crystal	case	functional	remark	result
the aqueous cleavage of the Ge-O bond of Ge(OH)3-OH by H2O2 (keeping its O-O bond)	3 further explicit waters, etchant at 1 mol/L, associative path	r²SCAN-D4/SMD//B3LYP-D4	this method missed its lab check	free energy of the pre-reaction complex with respect to the isolated reactants at 25 °C 11.6 kJ mol⁻¹; Gibbs free energy of the first transition state (Ge-O bond formation and 2 H transfers) relative to the separated reactants at 25 °C 43.9 kJ mol⁻¹; relative free energy ΔG of the adduct IM1 at 25 °C (separated reactants taken as zero) 34.8 kJ mol⁻¹; ΔG(separated reactants → adduct Int2) at 25 °C 26.7 kJ mol⁻¹; ΔG‡ for Ge-O bond cleavage via TS3 measured from the separated reactants at 25 °C 38.7 kJ mol⁻¹; ΔG_PC relative to isolated reactants (T = 25 °C) 21.7 kJ mol⁻¹
Si–Si cleavage step in silicon wet etching by aqueous OH⁻ with N(CH3)4⁺ (cluster model SiH2(SiH3)-SiH3)	1 M pre-complexed etchant, +3 explicit H2O, associative route	PBE0-D3(BJ)/SMD//B3LYP-D4	this method missed its lab check	free energy of the pre-reaction complex with respect to the isolated reactants at 25 °C 28.4 kJ mol⁻¹; ΔG_TS1 relative to the sum of the isolated reactants (Si–O bond making, T = 25 °C) 50.2 kJ mol⁻¹; relative free energy ΔG of the adduct IM1 at 25 °C (separated reactants taken as zero) 30.5 kJ mol⁻¹; ΔG of the second intermediate vs. separated reactants (bond broken, new group bound to the center, 25 °C) 38.7 kJ mol⁻¹; ΔG_PC relative to isolated reactants (T = 25 °C) -51.0 kJ mol⁻¹
HO2⁻-induced Si–O scission in Si(OH)2F-OSiH3 (a cluster mimicking SiO2) in aqueous medium via a pathway that preserves the reagent's O–O bond	associative pathway, 3 additional explicit waters, etchant concentration 1 mol/L	DLPNO-CCSD(T)/CBS//B3LYP-D4 plus ωB97M-V/SMD solvation	this method missed its lab check	free energy of the pre-reaction complex with respect to the isolated reactants at 25 °C -25.8 kJ mol⁻¹; ΔG_TS1 relative to the sum of the isolated reactants (Si–O bond making, T = 25 °C) 11.0 kJ mol⁻¹; free energy ΔG of the reaction intermediate referenced to infinitely separated reactants (adduct, 25 °C) -19.6 kJ mol⁻¹; G_rel(TS2) at 25 °C (Si–O bond rupture, isolated reactants = 0) 46.8 kJ mol⁻¹; ΔG_PC relative to isolated reactants (T = 25 °C) 3.5 kJ mol⁻¹
the aqueous oxidation of the Si-Ge bond of SiH2(GeH3)-GeH3 (a cluster model of SiGe) by H2O2	3 further explicit waters, etchant at 1 mol/L, multistep oxidation	ωB97M-V/C-PCM//B3LYP-D4	this method missed its lab check	free energy of the pre-reaction complex with respect to the isolated reactants at 25 °C 46.5 kJ mol⁻¹; free energy ΔG of the reaction intermediate referenced to infinitely separated reactants (adduct, 25 °C) 114.8 kJ mol⁻¹; free energy of the second transition state (formation of the Ge-O bond, cleavage of the Si-Ge and O-O bonds and hydrogen transfer) with respect to the isolated reactants at 25 °C 137.3 kJ mol⁻¹; ΔG_PC relative to isolated reactants (T = 25 °C) -378.0 kJ mol⁻¹
Ge–N hydrolysis step in wet etching of surface-oxidized germanium nitride by pure water (Ge(OH)3-NH2 cluster)	in neat water with 3 additional explicit waters, associative route	ωB97M-V/SMD//B3LYP-D4	this method missed its lab check	free energy of the pre-reaction complex with respect to the isolated reactants at 25 °C 10.3 kJ mol⁻¹; Gibbs free energy of the first transition state (Ge-O bond formation and 2 H transfers) relative to the separated reactants at 25 °C 44.8 kJ mol⁻¹; free energy ΔG of the reaction intermediate referenced to infinitely separated reactants (adduct, 25 °C) -15.0 kJ mol⁻¹; G_rel(TS2) at 25 °C (Ge–N bond rupture, isolated reactants = 0) 5.3 kJ mol⁻¹; ΔG_PC relative to isolated reactants (T = 25 °C) -11.8 kJ mol⁻¹
aqueous-phase hydrolysis by H2O of the Si–O bond of the SiO_xN_y model cluster Si(OSiH3)2(NH2)-OSiH3	in neat water with 3 additional explicit waters, associative route	LC-ωPBE-D3(BJ)/SMD//B3LYP-D4	this method missed its lab check	free energy of the pre-reaction complex with respect to the isolated reactants at 25 °C 23.3 kJ mol⁻¹; Gibbs free energy of the first transition state (Si-O bond formation and 3 H transfers) relative to the separated reactants at 25 °C 79.4 kJ mol⁻¹; free energy ΔG of the reaction intermediate referenced to infinitely separated reactants (adduct, 25 °C) -8.3 kJ mol⁻¹; Gibbs free energy ΔG at 25 °C of the second transition state, in which the Si–O bond breaks and H is transferred, referenced to infinitely separated reactants 70.4 kJ mol⁻¹; ΔG_PC relative to isolated reactants (T = 25 °C) 3.8 kJ mol⁻¹
Si–C bond cleavage in the SiC or SiCO cluster model Si(OH)3-CH2SiH3 by F⁻ in aqueous solution	associative pathway, 2 additional explicit waters, etchant concentration 1 mol/L	r²SCAN-D4/SMD//B3LYP-D4	this method missed its lab check	free energy of the pre-reaction complex with respect to the isolated reactants at 25 °C -9.0 kJ mol⁻¹; ΔG_TS1 relative to the sum of the isolated reactants (Si–F bond making, T = 25 °C) 35.3 kJ mol⁻¹; free energy ΔG of the reaction intermediate referenced to infinitely separated reactants (adduct, 25 °C) 24.2 kJ mol⁻¹; free energy of the second transition state (Si–C bond breaking and hydrogen transfer) relative to the isolated reactants at 25 °C 107.4 kJ mol⁻¹; ΔG_PC relative to isolated reactants (T = 25 °C) -69.4 kJ mol⁻¹
cleavage of the Si–Si bond in the Si cluster model Si(SiH3)2(OH)-SiH3 by aqueous HF2⁻	associative pathway, 2 additional explicit waters, etchant concentration 1 mol/L	r²SCAN-D4/SMD//B3LYP-D4	this method missed its lab check	free energy of the pre-reaction complex with respect to the isolated reactants at 25 °C 14.3 kJ mol⁻¹; Gibbs free energy of the first transition state (Si-F bond formation and 2 H transfers) relative to the separated reactants at 25 °C 50.9 kJ mol⁻¹; relative free energy ΔG of the adduct IM1 at 25 °C (separated reactants taken as zero) 38.9 kJ mol⁻¹; ΔG‡ of TS2 (Si–Si scission, 25 °C) measured from the separated reactants 77.2 kJ mol⁻¹; ΔG of the second intermediate vs. separated reactants (bond broken, new group bound to the center, 25 °C) 68.3 kJ mol⁻¹; ΔG_PC relative to isolated reactants (T = 25 °C) -80.5 kJ mol⁻¹
the aqueous cleavage of the Si-O bond of SiF3-OSi(OH)2F (a cluster model of SiO2) by HF2⁻	3 further explicit waters, etchant at 1 mol/L, associative path	PBE0-D3(BJ)/SMD//B3LYP-D4	this method missed its lab check	free energy of the pre-reaction complex with respect to the isolated reactants at 25 °C -4.2 kJ mol⁻¹; relative Gibbs energy of TS1 (Si-F bond forming and H transfer, 25 °C, separated reactants taken as zero) 6.3 kJ mol⁻¹; relative free energy ΔG of the adduct IM1 at 25 °C (separated reactants taken as zero) -36.6 kJ mol⁻¹; relative Gibbs energy of TS2 (Si-F formation and H transfer, 25 °C, separated reactants = 0) -7.3 kJ mol⁻¹; ΔG(separated reactants → adduct Int2) at 25 °C -33.9 kJ mol⁻¹; G(INT3, adduct) − G(separated reactants) at 25 °C -40.3 kJ mol⁻¹
attack of HF(aq) that breaks the Si–N bond of SiF3-NH2 (a cluster representing silicon nitride)	associative pathway, 3 additional explicit waters, etchant concentration 1 mol/L	ωB97M-V/SMD//B3LYP-D4	this method missed its lab check	free energy of the pre-reaction complex with respect to the isolated reactants at 25 °C 28.4 kJ mol⁻¹; Gibbs free energy of the first transition state (Si-F bond formation and 2 H transfers) relative to the separated reactants at 25 °C 32.8 kJ mol⁻¹; relative free energy ΔG of the adduct IM1 at 25 °C (separated reactants taken as zero) -3.5 kJ mol⁻¹; ΔG(separated reactants → adduct Int2) at 25 °C -54.2 kJ mol⁻¹; TS3 free energy referenced to the free reactants (Si-O bond making, 25 °C) -41.1 kJ mol⁻¹; G(INT3, adduct) − G(separated reactants) at 25 °C -79.5 kJ mol⁻¹
reaction of F⁻(aq) with the low-k SiOCH model cluster Si(CH3)3-OH that breaks the Si–O bond	associative pathway, 3 additional explicit waters, etchant concentration 1 mol/L	ωB97M-V/SMD//B3LYP-D4	this method missed its lab check	free energy of the pre-reaction complex with respect to the isolated reactants at 25 °C 27.3 kJ mol⁻¹; ΔG_TS1 relative to the sum of the isolated reactants (Si–F bond making, T = 25 °C) 84.9 kJ mol⁻¹; free energy ΔG of the reaction intermediate referenced to infinitely separated reactants (adduct, 25 °C) 68.3 kJ mol⁻¹; G_rel(TS2) at 25 °C (Si–O bond rupture, isolated reactants = 0) 96.4 kJ mol⁻¹; ΔG_PC relative to isolated reactants (T = 25 °C) 73.3 kJ mol⁻¹
H3O⁺-mediated Si–O bond hydrolysis in Si(CH3)(OH)2–OSiH3 (low-k SiCOH cluster model) in aqueous solution	associative pathway, 3 additional explicit waters, etchant concentration 1 mol/L	LC-ωPBE-D3(BJ)/SMD//B3LYP-D4	this method missed its lab check; probably too high, as the hydronium must stay beside the bond	free energy of the pre-reaction complex with respect to the isolated reactants at 25 °C 32.1 kJ mol⁻¹; Gibbs free energy of the first transition state (Si-O bond formation and 2 H transfers) relative to the separated reactants at 25 °C 88.0 kJ mol⁻¹; free energy ΔG of the reaction intermediate referenced to infinitely separated reactants (adduct, 25 °C) 87.9 kJ mol⁻¹; Gibbs free energy ΔG at 25 °C of the second transition state, in which the Si–O bond breaks and H is transferred, referenced to infinitely separated reactants 88.7 kJ mol⁻¹; ΔG_PC relative to isolated reactants (T = 25 °C) 45.5 kJ mol⁻¹
aqueous oxidation of the Si-Si bond of SiH3-SiH3 (a cluster model of silicon) by H2O2	3 more waters included explicitly, 1 mol dm⁻³ etchant, oxidation proceeds stepwise	r²SCAN-D4/SMD//B3LYP-D4	this method missed its lab check	free energy of the pre-reaction complex with respect to the isolated reactants at 25 °C 27.0 kJ mol⁻¹; Gibbs free energy of the first transition state (Si-O bond formation and 2 H transfers) relative to the separated reactants at 25 °C 86.6 kJ mol⁻¹; free energy ΔG of the reaction intermediate referenced to infinitely separated reactants (adduct, 25 °C) 87.5 kJ mol⁻¹; Gibbs energy at 25 °C of the second activated complex (formation of Si–O, scission of Si–Si and O–O, transfer of hydrogen) taking the separated reactants as zero 89.6 kJ mol⁻¹; ΔG_PC relative to isolated reactants (T = 25 °C) -463.0 kJ mol⁻¹
the aqueous cleavage of the B-O bond of B(OH)2-OSi(OH)3 (a cluster model of borosilicate glass) by acid hydrolysis with H3O⁺	3 further explicit waters, etchant at 1 mol/L, associative path	PBE0-D3(BJ)/SMD//B3LYP-D4	this method missed its lab check; probably too high, as the hydronium must stay beside the bond	free energy of the pre-reaction complex with respect to the isolated reactants at 25 °C 25.9 kJ mol⁻¹; ΔG_TS1 relative to the sum of the isolated reactants (B–O bond making, T = 25 °C) 55.5 kJ mol⁻¹; relative free energy ΔG of the adduct IM1 at 25 °C (separated reactants taken as zero) 48.9 kJ mol⁻¹; ΔG(separated reactants → adduct Int2) at 25 °C 60.9 kJ mol⁻¹; free energy of the third transition state (B-O bond breaking with hydrogen transfer) with respect to the isolated reactants at 25 °C 73.6 kJ mol⁻¹; ΔG_PC relative to isolated reactants (T = 25 °C) 29.6 kJ mol⁻¹
the aqueous cleavage of the Ge-Si bond of Ge(SiH3)(OH)2-SiH3 (a cluster model of SiGe) by HF2⁻	4 further explicit waters, etchant at 1 mol/L, direct path with no adduct	LC-ωPBE-D3(BJ)/SMD//B3LYP-D4	this method missed its lab check	free energy of the pre-reaction complex with respect to the isolated reactants at 25 °C 17.6 kJ mol⁻¹; G(TS1) − G(separated reactants) for Ge-F formation and Ge-Si cleavage at 25 °C 148.5 kJ mol⁻¹; Gibbs energy with respect to the infinitely separated reactants of the intermediate with the bond cleaved and a new group attached to the centre at 25 °C 136.0 kJ mol⁻¹; G_rel of the 2nd TS (2 H transfers, T = 25 °C, zero at isolated reactants) 144.6 kJ mol⁻¹; ΔG_PC relative to isolated reactants (T = 25 °C) -13.7 kJ mol⁻¹
the aqueous cleavage of the Ge-O bond of GeH2(SiH3)-OH (a cluster model of SiGe) by OH⁻	3 further explicit waters, etchant at 1 mol/L, associative path	LC-ωPBE-D3(BJ)/SMD//B3LYP-D4	this method missed its lab check	free energy of the pre-reaction complex with respect to the isolated reactants at 25 °C 16.5 kJ mol⁻¹; relative Gibbs energy of TS1 (Ge-O bond forming and H transfer, 25 °C, separated reactants taken as zero) 43.9 kJ mol⁻¹; free energy ΔG of the reaction intermediate referenced to infinitely separated reactants (adduct, 25 °C) 38.3 kJ mol⁻¹; Gibbs free energy ΔG at 25 °C of the second transition state, in which the Ge–O bond breaks and H is transferred, referenced to infinitely separated reactants 42.9 kJ mol⁻¹; ΔG_PC relative to isolated reactants (T = 25 °C) 19.8 kJ mol⁻¹